| formula | method | remark | log10(k_f/s⁻¹) at 200 °C | log10(k_f/s⁻¹) at 300 °C | log10(k_f/s⁻¹) at 400 °C | common logarithm of the rate constant of the back reaction in s⁻¹ per site, at 300 °C and unit coverages |
|---|---|---|---|---|---|---|
| surface reaction NH2N(a) → NHN(a) + H(a) on the N termination of ε-TaN(10-11) | harmonic transition-state theory on r2SCAN+rVV10//rev-vdW-DF2 | the same calculation in rev-vdW-DF2 missed its lab check on barriers | 3.8 | 5.3 | 6.4 | -7.0 |
| *AlHF → *AlH + *F over W(110) | harmonic transition-state theory on RPBE//rev-vdW-DF2 | - | -2.3 | 0.2 | 2.0 | 11.1 |